DFT results

Task: estimate the PBEsol ΔSCF on r2SCAN+rVV10 geometries result for an O atom (bonded to H and Si, and to Al of the surface) of intact adsorbed SiMe3(OH) on amorphous Al2O3 with 7.2 OH per nm² (coverage 0.90 per nm²) (remark: its lab check passed, but had no case like this; one small patch, and a learned potential made the glass; the surface is metastable, as it has a lower form).
Answer: O 1s XPS peak position on a binding-energy scale zeroed at the adsorbate-free surface's vacuum level and calibrated with one measured line 538.98 eV and O 1s CLS relative to the substrate component 2.94 eV

Task: estimate the RPBE ΔSCF on r2SCAN+rVV10 geometries result for an O atom (bonded to N, and to Mo of the surface) of intact adsorbed N2O on Mo(110)-(2×1) with 0.5 ML of O in threefold hollow sites (coverage = 0.89/nm2) (remark: at best metastable, as a reacted form is lower).
Answer: O 1s core-level binding energy relative to EF (calibrated against one experimental peak) 530.90 eV